TlIn3S5 (space group C2/m, #12), negative charge carriers (e⁻) by HSE06 with spin–orbit coupling => thermoelectric power at 900 K and a carrier density of 1e+18 cm⁻³ -692 uV/K, thermoelectric power at 900 K and a carrier density of 1e+19 cm⁻³ -494 uV/K, thermoelectric power at 900 K and a carrier density of 1e+20 cm⁻³ -300 uV/K, thermoelectric power at 900 K and a carrier density of 1e+21 cm⁻³ -128 uV/K
V2MoO8 (space group C2/m, #12), negative charge carriers (e⁻) by r2SCAN with spin–orbit coupling (remark: The undoped crystal's own electrons and holes change the coefficient by 10 μV/K or more up to 10¹⁹ per cm³ at 300 K, up to 10¹⁹ at 600 K and up to 10²⁰ at 900 K, and the second set's often at heavier doping and lower temperature too. Those values hang on the gap, and on giving electrons and holes the same relaxation time. r2SCAN usually makes a gap too narrow. HSE06 gives these bands a gap of 0.82 eV) => thermoelectric power at 900 K and a carrier density of 1e+18 cm⁻³ -80 uV/K, thermoelectric power at 900 K and a carrier density of 1e+19 cm⁻³ -81 uV/K, thermoelectric power at 900 K and a carrier density of 1e+20 cm⁻³ -83 uV/K
rocksalt silver bromide, free holes by HSE06 with spin–orbit coupling => thermoelectric power at 900 K and a carrier density of 1e+18 cm⁻³ 814 uV/K, thermoelectric power at 900 K and a carrier density of 1e+19 cm⁻³ 616 uV/K, thermoelectric power at 900 K and a carrier density of 1e+20 cm⁻³ 419 uV/K, thermoelectric power at 900 K and a carrier density of 1e+21 cm⁻³ 231 uV/K
BaAg2SnSe4 (space group I222, #23), negative charge carriers (e⁻) by r2SCAN with spin–orbit coupling (remark: The undoped crystal's own electrons and holes change the coefficient by 10 μV/K or more up to 10¹⁸ per cm³ at 600 K and up to 10¹⁹ at 900 K, and the second set's often at heavier doping and lower temperature too. Those values hang on the gap, and on giving electrons and holes the same relaxation time. r2SCAN usually makes a gap too narrow. HSE06 gives these bands a gap of 0.88 eV) => thermoelectric power at 900 K and a carrier density of 1e+18 cm⁻³ -73 uV/K, thermoelectric power at 900 K and a carrier density of 1e+19 cm⁻³ -296 uV/K, thermoelectric power at 900 K and a carrier density of 1e+20 cm⁻³ -185 uV/K, thermoelectric power at 900 K and a carrier density of 1e+21 cm⁻³ -88 uV/K